orthorhombic Hf0.5Zr0.5O2(100) film on an amorphous SiO2 substrate, Zr atom (bonded to 6 O at 2.02 to 2.52 Å and 1 F at 2.12 Å; bonded to the added F; 1.4 Å into the orthorhombic Hf0.5Zr0.5O2 from the interface) at an O vacancy with added F (charge +1; 0.4 Å into the orthorhombic Hf0.5Zr0.5O2 from the interface) in a stack by HSE06 ΔSCF (remark: atoms' shifts narrowly missed their lab check; one small model of the interface; the alloy is an ordered stand-in) → ΔEB(Zr 3d) relative to the mean defect-free o-Hf0.5Zr0.5O2 line 0.79 eV
HfZrO4 (Pc), defect pair of a lanthanum-on-hafnium substitution and a carbon-on-oxygen substitution, polar orthorhombic phase, Hf and Zr in alternate (001) planes, charge +1, on the O site with 2 Hf at 2.12 to 2.24 Å and 2 Zr at 2.15 to 2.26 Å, atom: Zr with 6 O at 2.04 to 2.22 Å and 1 C at 2.36 Å, 2.4 Å from the defect by HSE06 ΔSCF on r2SCAN geometries (remark: such values missed their lab check, which had only other elements) → Zr 3d binding energy shift with respect to the pristine bulk -0.50 eV
α-Al2O3 (R-3c), Si on Al's site next to Zr on Al's site, charge 0, atom: Zr with 6 O at 2.04 to 2.18 Å and 1 Si at 2.52 Å, part of the defect by r2SCAN ΔSCF (remark: such values missed their lab check, which had only other elements) → Zr 3d core-level binding energy shift relative to substitutional Zr on the Al site in charge state +1 -2.60 eV, Zr 3d BE shift due to initial-state effects, relative to the Zr-on-Al defect at q = +1 -2.27 eV, final-state contribution to the Zr 3d core-level shift relative to Zr on the Al site in charge state +1 -0.33 eV
monoclinic HfO2 (P21/c), Al on Hf's site next to Zr on Hf's site, charge -1, atom: Zr with 7 O at 2.04 to 2.33 Å, part of the defect by HSE06 ΔSCF on r2SCAN geometries (remark: such values missed their lab check, which had only other elements) → Zr 3d core-level binding energy shift relative to substitutional Zr on the Hf site in charge state 0 -0.07 eV
zircon (ZrSiO4), defect pair of an oxygen vacancy and a nitrogen-on-oxygen substitution, charge -1, atom: Zr with 1 N at 2.12 Å and 6 O at 2.16 to 2.31 Å, 2.1 Å from the defect by HSE06 ΔSCF on r2SCAN geometries (remark: such values missed their lab check, which had only other elements) → Zr 3d binding energy shift with respect to the pristine bulk -1.20 eV
hexagonal La2O3 (P-3m1), defect pair of a zirconium-on-lanthanum substitution and a nitrogen-on-oxygen substitution, charge -2, on the O site with 6 La at 2.73 Å, atom: Zr with 1 N at 2.09 Å and 4 O at 2.09 to 2.41 Å, part of the defect by PBEsol ΔSCF on r2SCAN geometries (remark: such values missed their lab check, which had only other elements) → Zr 3d core-level binding energy shift relative to substitutional Zr on the La site in charge state +1 -2.14 eV